Computed values

compound	space group	method	G-modulus [GPa]	Young modulus [GPa]
copper germanide Cu7Ge	Fm-3m	PBEsol	49	134
PrInO3	Pnma	r2SCAN	65	171
barium indium oxide BaIn2O4	P21/c	r2SCAN	47	126
NaCl-type lutetium bismuthide	-	r2SCAN+rVV10	41	101
thallium mercury telluride Tl2Hg3Te4	C2/c	r2SCAN+rVV10	13	32
Mg3ZnO4	Cm	r2SCAN	48	128
stannite Cu2ZnGeSe4	I-42m	r2SCAN	30	79
calcium scandium oxide CaSc4O6	Cmcm	r2SCAN+rVV10	86	220